Calculations on Mo3W3Pt2 in C2 with DFT-LDA (remark: doubtful: it includes the strain energy of another functional's geometry) yield a formation energy referenced to the P2/m phases of Mo<sub>3</sub>Pt and W<sub>3</sub>Pt of 0.511 meV per atom.
With HISS, we obtain for NaTbO2 in I41/amd (+1% biaxial strain in the (001) plane, other dimensions held) a computed band gap of 5.92 eV.
With rVV10, we obtain for Sn<sub>2</sub>Ge<sub>2</sub>Se<sub>3</sub>Te in Pm, no. 6 (+4.5% uniaxial deformation along [010], cell otherwise fixed) a lowest zone-center optical phonon frequency (negative if imaginary) of 20.48 1/cm.
Calculations on Cd<sub>2</sub>SrK<sub>2</sub>S<sub>4</sub> in C2/m, no. 12 with DFT-LDA (remark: doubtful: it includes the strain energy of another functional's geometry) yield a ΔE<sub>f</sub> of -1.23 eV/atom.